{"formula": "Fd-3m diamond containing 1.4×10²¹ cm⁻³ of substitutional Sb (0.781% of all C sites)", "case": "periodic array of neutral dopants, at the undoped r2SCAN lattice, no spin-orbit coupling", "xc": "TASK on r2SCAN geometries", "remark": "the same calculation in HSE06 missed its lab check", "calculated band gap change of the undoped host at the same electron concentration in a jellium background [eV]": -0.009, "m*_opt (undoped host + jellium, same electron concentration) [m₀]": 0.385, "bare plasma energy of the jellium-doped host at the same electron density [eV]": 2.23}
{"formula": "tetragonal GeO₂", "case": "zinc on the germanium site, charge +1, spin 3/2, about C2h symmetry, nucleus: O with 2 Ge at 1.84 to 1.89 Å and 1 Zn at 1.95 Å, 2.53 Å from the atom with the most spin, mean of 2 alike", "xc": "DFT-HSE06", "smallest-magnitude principal value of the ¹⁷O hyperfine tensor [MHz]": -0.23, "¹⁷O A-tensor eigenvalue of intermediate magnitude [MHz]": 0.32, "¹⁷O principal hyperfine coupling constant (largest in magnitude) [MHz]": -33.0, "core-polarization contribution to the ¹⁷O isotropic hyperfine coupling constant [MHz]": 9.47}
{"formula": "amorphous mixed oxide of indium, gallium and zinc in the atomic proportions 5:1:6", "case": "Zn atom (bonded to 5 O; 3.38 Å from the defect) at interstitial H (charge -1; as H on metal; nearest metals Zn at 1.6 Å, In at 2.0 Å, In at 3.3 Å, In at 3.3 Å and Zn at 3.4 Å)", "xc": "LAK on r2SCAN geometries", "remark": "such values missed their lab check; a learned potential made the glass; usually not the lowest form at this charge", "nuclear quadrupole coupling constant C_Q of ⁶⁷Zn [MHz]": -4.8}
{"formula": "α-cristobalite SiO2(101) with 4.9 single silanols per nm²", "case": "band of the antisymmetric deformation of CH3 bonded to Si (6 modes per cell) at the reacting site before the step O-SiMe3* + Si2Cl6 → O-Si(SiCl3)Cl2* + SiMe3Cl (earlier: SiMe3(NMe2) binds at O-H and loses NMe2 as HNMe2; SiCl3 = trichlorosilyl), 1.6 nm² cell", "xc": "DFT-PBEsol", "remark": "such values missed their lab check in r2SCAN+rVV10", "intensity-weighted centroid of the harmonic frequencies [cm-1]": 1388}
{"formula": "reaction Co(EtCp)2* → Co(EtCp)* + (EtCp)* on Co/Si-terminated CoSi2(110)", "xc": "rev-vdW-DF2", "remark": "DFT didn't follow the whole path", "d_TS(Co-C), breaking bond [Å]": 2.06, "TS imaginary mode frequency with a frozen slab (absolute value) [cm-1]": 62, "Q_ads^TS (Bader, net) [e]": -0.45, "ZPVE correction to the forward barrier height [eV]": -0.16}
{"formula": "monoclinic ZrO₂(1̄11) hydroxylated to 4.5 bridged OH groups/nm²", "case": "surface Zr atom (bonded to 6 O, and to Cl of the adsorbate; 1.7 Å below the adsorbate-free surface's top heavy atom; one of 2 alike) beside intact adsorbed Si(nPr)Cl3, coverage 0.75 per nm²", "xc": "HSE06 ΔSCF on r2SCAN+rVV10 geometries", "remark": "its lab check passed, but had no case like this; partly dissociated, with a bond stretched by over 18%; its calibration, in a metal, may not carry over; at best metastable, as a reacted form is lower; a bond of the surface opens; less sure for a transition metal in a compound", "E_B(Zr 3d5/2) (adsorbate-free surface E_vac = 0, calibrated to one experimental line) [eV]": 186.35}
{"formula": "CoCl₂(101̄4) carrying one additional CoCl₂ formula unit", "case": "reaction CoBr* + Cl* → CoClBr(g) at the added Co atom (originally bonded to 4 Cl), 1.49 nm² cell", "xc": "rev-vdW-DF2//r2SCAN+rVV10", "remark": "not checked against measurements", "energy required for desorption of the etch product [eV]": 1.29}
{"formula": "bare Cu(111)", "case": "surface Cu atom (bonded to H and 9 Cu, and to Sb of the adsorbate; 0.1 Å above the adsorbate-free surface's top heavy atom; one of 2 alike) beside reacted SbH3 (split into H2Sb (on Cu) and H (on Cu)), coverage 1.14 per nm²", "xc": "PBEsol ΔSCF on r2SCAN+rVV10 geometries", "remark": "its lab check passed, but had no case like this; other products may be lower", "Cu 2p3/2 binding energy (referenced to the Fermi level, calibrated to one measured line) [eV]": 933.00, "Cu 2p3/2 core-level shift with respect to the substrate line [eV]": 0.19}